Computed values

[HSE06] wurtzite AlN (P6_3mc), substitutional Pd impurity at the Al site (PdAl), charge +2, spin 1/2, about Cs symmetry, nucleus: Al with 4 N at 1.86 to 1.94 Å, 3.14 Å from the atom with the most spin, mean of 4 alike: ²⁷Al CQ = 7.69 MHz, η_EFG = 0.48, net unpaired spin inside the atomic Voronoi polyhedron = 0.000 electrons, site-projected net spin of s character (PAW sphere) = -0.001 electrons, net p-electron spin within the atom's projector augmented-wave sphere = -0.002 electrons, d-projected spin magnetization within the atom's PAW sphere = 0.001 electrons
[HSE06] α-Al2O3, C–Ga defect pair (CAl–GaAl), charge +2, spin 1/2, about C1 symmetry, nucleus: Al with 5 O at 1.80 to 1.94 Å, 1.88 Å from the atom with the most spin: ²⁷Al CQ = 5.64 MHz, η_EFG = 0.79, net unpaired spin inside the atomic Voronoi polyhedron = -0.004 electrons, site-projected net spin of s character (PAW sphere) = -0.002 electrons, net p-electron spin within the atom's projector augmented-wave sphere = -0.004 electrons